Relaxed structures from a DFT study of S on Si's site at the 90° Shockley partial in Si (Fd-3m)

They can include metastable forms and reference structures, such as a clean host or a free molecule. Learned potentials proposed many of the starting structures, and made any amorphous part.

The defect in the dipole's cell (SSi575, charge +1, net moment 1 μB), relaxed in r2SCAN:
576
Lattice="18.8433 -18.9121 -0.0004 21.0148 18.9121 -0.0003 0 0 15.3992" pbc="T T T"
Si 16.477 -12.98 0.035
Si 23.089 -12.992 0.044
Si 18.688 -12.197 0.033
Si 25.261 -12.156 0.04
Si 11.936 -9.841 0.025
Si 7.473 -6.658 0.047
Si 9.702 -5.787 0.043
Si 30.767 3.4 0.041
Si 30.738 5.81 0.032
Si 32.969 6.675 0.038
Si 26.266 9.031 0.01
Si 21.79 9.841 -0.001
Si 28.497 9.855 0.028
Si 15.169 12.179 0.026
Si 21.756 12.203 0.033
Si 17.349 12.996 0.027
Si 23.971 12.99 0.044
Si 21.016 -16.154 0.092
Si 16.589 -15.338 0.069
Si 9.689 -3.372 0.066
Si 31.81 -2.903 0.081
Si 5.067 -2.752 0.102
Si 38.01 -0.393 0.134
Si 35.401 2.772 0.07
Si 8.65 2.899 0.128
Si 4.347 3.567 0.098
Si 17.255 15.345 0.071
Si 23.872 15.351 0.083
Si 19.432 16.154 0.077
Si 2.486 0.399 0.177
Si 35.785 0.421 0.155
Si 4.742 -0.395 0.253
Si 31.439 -0.617 0.436
Si 9.087 0.62 0.531
Si 29.227 -0.615 1.406
Si 11.354 0.633 1.428
Si 15.729 -0.394 1.695
Si 13.139 -3.47 1.824
Si 19.87 -3.55 1.835
Si 26.437 -3.528 1.822
Si 28.663 -2.858 1.802
Si 22.104 -2.759 1.824
Si 15.437 -2.739 1.823
Si 22.382 -0.415 1.798
Si 17.988 0.398 1.761
Si 24.65 0.351 1.784
Si 18.282 2.746 1.822
Si 11.776 2.914 1.787
Si 20.522 3.547 1.838
Si 13.989 3.602 1.807
Si 14.054 5.94 1.846
Si 15.305 -9.825 1.924
Si 21.951 -9.842 1.921
Si 28.522 -9.788 1.873
Si 17.533 -9.05 1.915
Si 24.147 -9.034 1.914
Si 30.734 -6.765 1.872
Si 17.552 -6.69 1.877
Si 24.163 -6.687 1.877
Si 13.082 -5.85 1.877
Si 19.782 -5.907 1.871
Si 26.362 -5.888 1.876
Si 25.037 2.697 1.898
Si 27.363 3.408 1.88
Si 27.374 5.814 1.908
Si 20.634 5.906 1.873
Si 16.259 6.71 1.869
Si 22.872 6.684 1.886
Si 9.689 6.806 1.865
Si 16.28 9.055 1.905
Si 22.905 9.051 1.918
Si 11.903 9.827 1.873
Si 25.136 9.834 1.931
Si 18.479 9.853 1.915
Si 17.709 -16.142 2.009
Si 19.905 -15.35 2.01
Si 13.128 -12.986 1.964
Si 19.796 -12.993 1.967
Si 15.348 -12.192 1.955
Si 21.992 -12.197 1.963
Si 10.821 -9.02 1.952
Si 10.825 -6.617 1.956
Si 32.918 -5.963 1.959
Si 6.318 -5.89 1.978
Si 32.858 -3.629 2.019
Si 6.243 -3.517 2.015
Si 35.004 -2.763 2
Si 8.462 -2.65 2.027
Si 32.04 2.709 1.972
Si 5.444 2.768 2.034
Si 34.244 3.56 1.983
Si 7.571 3.662 2.041
Si 7.512 5.994 1.97
Si 29.621 6.636 1.952
Si 29.615 9.038 1.951
Si 18.442 12.208 1.953
Si 25.109 12.208 1.963
Si 20.642 12.997 1.963
Si 20.538 15.355 2.003
Si 22.735 16.147 2.015
Si 1.419 -0.403 2.099
Si 34.78 -0.4 2.092
Si 39.028 0.409 2.085
Si 5.807 0.42 2.204
Si 32.581 0.389 2.182
Si 8.085 -0.312 2.39
Si 12.367 -0.302 3.422
Si 14.659 0.409 3.596
Si 29.246 0.374 3.563
Si 12.018 -2.644 3.742
S 25.554 -0.542 3.736
Si 19.049 -0.402 3.695
Si 21.295 0.41 3.705
Si 14.996 2.752 3.723
Si 10.775 3.763 3.737
Si 18.636 -9.846 3.847
Si 25.228 -9.821 3.843
Si 20.849 -9.06 3.841
Si 14.188 -9.027 3.846
Si 27.423 -9.037 3.798
Si 14.2 -6.653 3.808
Si 20.86 -6.705 3.804
Si 27.423 -6.712 3.789
Si 29.639 -6.013 3.786
Si 16.451 -5.896 3.798
Si 23.075 -5.923 3.8
Si 29.635 -3.698 3.755
Si 23.119 -3.57 3.767
Si 16.537 -3.536 3.755
Si 18.794 -2.753 3.759
Si 25.331 -2.818 3.76
Si 28.65 2.681 3.769
Si 21.606 2.756 3.76
Si 17.218 3.543 3.75
Si 23.875 3.535 3.769
Si 17.324 5.9 3.788
Si 23.985 5.9 3.805
Si 10.781 6.069 3.777
Si 13 6.747 3.775
Si 19.541 6.697 3.801
Si 26.243 6.656 3.813
Si 26.265 9.043 3.849
Si 13.002 9.068 3.794
Si 19.573 9.056 3.835
Si 15.197 9.846 3.834
Si 21.791 9.84 3.846
Si 21.015 -16.154 3.945
Si 16.572 -15.347 3.928
Si 16.467 -12.987 3.89
Si 23.089 -12.992 3.894
Si 18.68 -12.205 3.886
Si 25.261 -12.156 3.889
Si 11.955 -9.813 3.876
Si 7.475 -6.658 3.897
Si 9.704 -5.788 3.894
Si 9.691 -3.372 3.916
Si 31.74 -2.776 3.907
Si 35.377 2.767 3.935
Si 30.875 3.505 3.889
Si 4.347 3.567 3.948
Si 30.793 5.878 3.88
Si 33.007 6.717 3.888
Si 28.5 9.854 3.878
Si 15.164 12.182 3.877
Si 21.757 12.203 3.882
Si 17.341 13.006 3.882
Si 23.971 12.99 3.893
Si 17.244 15.359 3.927
Si 23.872 15.351 3.934
Si 19.423 16.16 3.935
Si 5.067 -2.752 3.953
Si 37.96 -0.392 4.022
Si 2.487 0.4 4.032
Si 8.65 2.899 3.978
Si 4.742 -0.395 4.104
Si 31.442 -0.413 4.053
Si 35.706 0.41 4.066
Si 9.09 0.62 4.381
Si 11.357 0.633 5.277
Si 28.404 -0.671 5.436
Si 15.729 -0.394 5.548
Si 22.314 -0.416 5.634
Si 17.988 0.397 5.617
Si 24.549 0.354 5.62
Si 25.016 2.696 5.64
Si 11.777 2.914 5.636
Si 28.52 -9.789 5.72
Si 30.731 -6.775 5.71
Si 17.546 -6.696 5.73
Si 24.13 -6.723 5.734
Si 26.324 -5.953 5.704
Si 13.081 -5.851 5.729
Si 19.775 -5.913 5.728
Si 19.86 -3.556 5.694
Si 26.382 -3.616 5.701
Si 13.138 -3.471 5.676
Si 28.592 -2.942 5.679
Si 22.089 -2.764 5.702
Si 15.437 -2.74 5.675
Si 18.281 2.745 5.672
Si 27.345 3.424 5.653
Si 20.52 3.547 5.688
Si 13.992 3.601 5.656
Si 27.366 5.825 5.715
Si 14.055 5.94 5.695
Si 20.634 5.905 5.721
Si 16.26 6.709 5.717
Si 22.871 6.686 5.731
Si 9.688 6.805 5.713
Si 11.903 9.819 5.715
Si 13.11 -13.002 5.823
Si 19.789 -13.001 5.818
Si 15.334 -12.204 5.812
Si 21.985 -12.209 5.814
Si 21.937 -9.858 5.772
Si 15.298 -9.834 5.777
Si 17.527 -9.057 5.769
Si 24.131 -9.06 5.765
Si 10.82 -9.022 5.804
Si 10.824 -6.619 5.808
Si 6.319 -5.891 5.827
Si 32.896 -5.932 5.785
Si 32.823 -3.585 5.825
Si 7.512 5.994 5.82
Si 29.618 6.629 5.797
Si 29.615 9.033 5.804
Si 16.28 9.055 5.753
Si 22.905 9.051 5.767
Si 25.136 9.834 5.776
Si 18.478 9.854 5.763
Si 18.44 12.209 5.8
Si 25.109 12.208 5.812
Si 20.641 12.996 5.812
Si 17.704 -16.146 5.862
Si 19.899 -15.355 5.862
Si 6.244 -3.518 5.865
Si 34.973 -2.747 5.851
Si 8.463 -2.65 5.877
Si 39.026 0.407 5.941
Si 31.99 2.701 5.863
Si 5.444 2.767 5.884
Si 34.212 3.54 5.856
Si 7.571 3.662 5.89
Si 20.535 15.353 5.853
Si 22.733 16.145 5.865
Si 1.418 -0.405 5.95
Si 34.556 -0.406 5.976
Si 32.239 0.341 6.11
Si 5.809 0.419 6.054
Si 8.088 -0.312 6.24
Si 12.368 -0.301 7.273
Si 14.661 0.409 7.449
Si 27.838 0.358 7.419
Si 25.618 -0.421 7.549
Si 27.416 -9.048 7.647
Si 27.409 -6.728 7.634
Si 29.632 -6.061 7.629
Si 29.637 -3.76 7.614
Si 23.164 -3.553 7.627
Si 16.531 -3.542 7.609
Si 18.788 -2.756 7.617
Si 25.379 -2.769 7.621
Si 12.018 -2.643 7.593
Si 19.049 -0.405 7.553
Si 21.297 0.407 7.58
Si 28.386 2.666 7.628
Si 14.996 2.752 7.574
Si 21.611 2.75 7.605
Si 17.219 3.542 7.601
Si 23.892 3.498 7.594
Si 10.777 3.764 7.587
Si 17.325 5.898 7.637
Si 23.99 5.874 7.636
Si 10.783 6.069 7.626
Si 26.244 6.647 7.649
Si 13.001 6.747 7.624
Si 19.542 6.696 7.65
Si 13.001 9.068 7.641
Si 16.463 -12.991 7.742
Si 23.086 -12.997 7.745
Si 18.677 -12.207 7.737
Si 25.258 -12.163 7.74
Si 11.93 -9.849 7.728
Si 18.635 -9.848 7.699
Si 25.223 -9.831 7.695
Si 20.848 -9.059 7.693
Si 14.169 -9.049 7.697
Si 7.474 -6.66 7.747
Si 14.189 -6.668 7.659
Si 20.865 -6.703 7.659
Si 16.442 -5.905 7.651
Si 23.076 -5.906 7.656
Si 9.703 -5.788 7.745
Si 30.721 5.796 7.74
Si 32.955 6.664 7.742
Si 26.264 9.036 7.692
Si 19.573 9.055 7.683
Si 21.791 9.84 7.695
Si 15.193 9.857 7.673
Si 28.498 9.853 7.727
Si 15.154 12.198 7.706
Si 21.757 12.201 7.731
Si 17.336 13.007 7.726
Si 23.972 12.989 7.741
Si 21.014 -16.157 7.794
Si 16.567 -15.351 7.78
Si 9.691 -3.372 7.766
Si 31.754 -2.859 7.785
Si 5.067 -2.753 7.802
Si 35.371 2.76 7.789
Si 8.652 2.899 7.827
Si 30.734 3.381 7.755
Si 4.346 3.563 7.798
Si 23.873 15.35 7.782
Si 17.232 15.36 7.77
Si 19.413 16.157 7.78
Si 37.921 -0.399 7.85
Si 2.488 0.397 7.88
Si 35.647 0.396 7.887
Si 4.744 -0.397 7.954
Si 31.254 -0.585 8.129
Si 9.093 0.621 8.23
Si 29.017 -0.621 9.141
Si 11.359 0.635 9.128
Si 15.731 -0.395 9.402
Si 19.874 -3.551 9.545
Si 26.417 -3.603 9.538
Si 13.138 -3.472 9.527
Si 28.626 -2.904 9.504
Si 15.435 -2.74 9.528
Si 22.105 -2.748 9.547
Si 22.345 -0.397 9.51
Si 17.991 0.397 9.475
Si 24.576 0.405 9.489
Si 18.287 2.745 9.522
Si 24.964 2.739 9.546
Si 11.778 2.917 9.488
Si 20.528 3.545 9.538
Si 13.993 3.602 9.507
Si 14.055 5.941 9.545
Si 21.944 -9.851 9.622
Si 15.293 -9.841 9.626
Si 28.519 -9.794 9.569
Si 17.523 -9.059 9.619
Si 24.139 -9.047 9.615
Si 30.733 -6.789 9.563
Si 17.547 -6.697 9.581
Si 24.153 -6.705 9.581
Si 32.907 -5.967 9.645
Si 13.079 -5.854 9.58
Si 19.777 -5.909 9.579
Si 26.357 -5.937 9.562
Si 27.265 3.489 9.553
Si 20.637 5.903 9.569
Si 27.339 5.864 9.591
Si 16.261 6.712 9.563
Si 22.878 6.672 9.573
Si 9.688 6.802 9.563
Si 22.907 9.041 9.61
Si 16.279 9.058 9.594
Si 11.904 9.809 9.568
Si 25.137 9.83 9.623
Si 18.48 9.852 9.611
Si 18.439 12.207 9.645
Si 17.704 -16.147 9.708
Si 19.9 -15.354 9.71
Si 13.097 -13.017 9.671
Si 19.791 -12.999 9.667
Si 15.324 -12.211 9.66
Si 21.988 -12.205 9.663
Si 10.815 -9.025 9.654
Si 10.823 -6.621 9.658
Si 6.318 -5.892 9.676
Si 32.843 -3.634 9.697
Si 6.244 -3.519 9.714
Si 34.98 -2.758 9.706
Si 8.463 -2.65 9.726
Si 31.965 2.66 9.705
Si 5.446 2.765 9.732
Si 34.188 3.524 9.698
Si 7.572 3.66 9.74
Si 7.512 5.991 9.67
Si 29.6 6.628 9.655
Si 29.611 9.032 9.655
Si 25.11 12.204 9.659
Si 20.641 12.993 9.66
Si 20.534 15.351 9.698
Si 22.732 16.142 9.711
Si 1.407 -0.409 9.789
Si 34.599 -0.412 9.848
Si 39.007 0.402 9.769
Si 5.814 0.419 9.9
Si 32.306 0.312 9.997
Si 8.091 -0.312 10.087
Si 12.368 -0.301 11.124
Si 28.031 0.309 11.15
Si 25.739 -0.407 11.347
Si 14.661 0.411 11.301
Si 29.646 -3.748 11.445
Si 25.409 -2.747 11.448
Si 12.016 -2.643 11.442
Si 19.055 -0.402 11.414
Si 21.303 0.409 11.438
Si 15 2.754 11.425
Si 10.774 3.766 11.438
Si 18.638 -9.845 11.547
Si 25.227 -9.828 11.543
Si 20.852 -9.053 11.541
Si 27.422 -9.051 11.5
Si 14.169 -9.048 11.546
Si 14.191 -6.668 11.509
Si 20.876 -6.696 11.505
Si 27.423 -6.733 11.487
Si 29.64 -6.052 11.477
Si 16.443 -5.904 11.5
Si 23.089 -5.894 11.5
Si 16.536 -3.541 11.459
Si 23.189 -3.54 11.467
Si 18.794 -2.753 11.465
Si 28.406 2.65 11.453
Si 21.605 2.756 11.468
Si 17.225 3.544 11.451
Si 23.868 3.541 11.477
Si 17.328 5.902 11.486
Si 23.976 5.901 11.509
Si 10.78 6.072 11.479
Si 13 6.745 11.476
Si 19.547 6.693 11.501
Si 26.228 6.674 11.52
Si 13.002 9.064 11.495
Si 19.575 9.051 11.532
Si 15.199 9.839 11.526
Si 21.797 9.826 11.546
Si 21.019 -16.156 11.64
Si 16.567 -15.349 11.624
Si 16.464 -12.99 11.588
Si 23.09 -12.995 11.593
Si 18.678 -12.204 11.585
Si 25.26 -12.16 11.589
Si 11.931 -9.848 11.577
Si 7.473 -6.658 11.597
Si 9.702 -5.788 11.594
Si 9.69 -3.372 11.616
Si 31.775 -2.884 11.646
Si 5.067 -2.754 11.649
Si 35.371 2.758 11.63
Si 30.739 3.381 11.599
Si 4.349 3.565 11.646
Si 30.726 5.796 11.587
Si 32.956 6.665 11.59
Si 26.258 9.052 11.552
Si 28.496 9.856 11.578
Si 15.167 12.171 11.561
Si 21.759 12.191 11.579
Si 17.343 13 11.577
Si 23.973 12.981 11.591
Si 23.873 15.345 11.629
Si 17.245 15.352 11.619
Si 19.423 16.156 11.629
Si 37.951 -0.398 11.704
Si 2.493 0.398 11.714
Si 35.691 0.4 11.743
Si 8.65 2.899 11.678
Si 4.746 -0.397 11.795
Si 31.328 -0.604 12.018
Si 9.09 0.62 12.081
Si 29.071 -0.617 12.994
Si 11.355 0.634 12.977
Si 28.651 -2.896 13.349
Si 15.73 -0.394 13.254
Si 22.416 -0.394 13.339
Si 17.99 0.399 13.328
Si 24.684 0.399 13.319
Si 11.777 2.915 13.336
Si 28.519 -9.786 13.428
Si 30.737 -6.78 13.414
Si 17.554 -6.692 13.428
Si 24.163 -6.696 13.426
Si 13.079 -5.852 13.428
Si 19.786 -5.903 13.424
Si 26.367 -5.924 13.408
Si 26.437 -3.589 13.369
Si 13.137 -3.472 13.375
Si 19.887 -3.544 13.389
Si 15.435 -2.739 13.375
Si 22.123 -2.74 13.384
Si 18.287 2.747 13.379
Si 24.99 2.739 13.392
Si 20.528 3.546 13.399
Si 27.29 3.479 13.388
Si 13.992 3.603 13.356
Si 14.055 5.942 13.397
Si 20.637 5.903 13.428
Si 27.35 5.857 13.435
Si 16.261 6.71 13.416
Si 9.687 6.808 13.418
Si 11.903 9.816 13.419
Si 13.106 -13.01 13.517
Si 19.798 -12.993 13.514
Si 15.331 -12.205 13.507
Si 21.993 -12.199 13.511
Si 15.298 -9.835 13.474
Si 21.95 -9.845 13.47
Si 17.529 -9.054 13.466
Si 10.817 -9.023 13.502
Si 24.145 -9.039 13.463
Si 10.823 -6.619 13.506
Si 32.922 -5.987 13.495
Si 6.316 -5.891 13.527
Si 32.874 -3.661 13.545
Si 31.983 2.666 13.548
Si 34.203 3.532 13.544
Si 7.512 5.993 13.521
Si 29.606 6.632 13.501
Si 22.878 6.671 13.45
Si 22.907 9.041 13.477
Si 29.613 9.035 13.502
Si 16.281 9.055 13.451
Si 18.481 9.849 13.461
Si 25.137 9.829 13.488
Si 18.444 12.202 13.496
Si 25.108 12.204 13.517
Si 20.645 12.99 13.507
Si 20.541 15.347 13.546
Si 17.716 -16.142 13.551
Si 19.909 -15.349 13.555
Si 6.242 -3.518 13.564
Si 35.001 -2.762 13.555
Si 8.461 -2.65 13.576
Si 1.436 -0.406 13.631
Si 39.055 0.411 13.606
Si 5.444 2.767 13.583
Si 7.571 3.661 13.59
Si 22.738 16.143 13.559
Si 34.653 -0.411 13.697
Si 5.805 0.418 13.75
Si 8.085 -0.312 13.938
Si 32.377 0.326 13.851
Si 12.363 -0.301 14.972
Si 28.097 0.326 15.02
Si 14.653 0.411 15.148
Si 25.797 -0.416 15.228
Si 27.421 -6.703 15.347
Si 29.644 -6.038 15.33
Si 16.446 -5.901 15.346
Si 23.095 -5.891 15.345
Si 29.661 -3.733 15.298
Si 16.536 -3.539 15.304
Si 23.192 -3.536 15.308
Si 18.795 -2.753 15.305
Si 25.415 -2.746 15.281
Si 12.015 -2.643 15.291
Si 19.075 -0.403 15.254
Si 21.338 0.402 15.262
Si 21.623 2.748 15.322
Si 28.437 2.663 15.296
Si 14.994 2.753 15.274
Si 17.216 3.545 15.301
Si 23.906 3.489 15.348
Si 10.775 3.763 15.287
Si 17.324 5.902 15.339
Si 10.782 6.069 15.328
Si 13 6.75 15.327
Si 13.001 9.072 15.348
Si 18.645 -9.838 15.395
Si 25.229 -9.822 15.393
Si 14.174 -9.043 15.394
Si 20.858 -9.048 15.389
Si 27.419 -9.03 15.357
Si 14.193 -6.664 15.356
Si 20.881 -6.691 15.352
Si 23.995 5.868 15.376
Si 26.25 6.639 15.383
Si 19.541 6.698 15.352
Si 19.573 9.056 15.385
Si 15.199 9.844 15.383
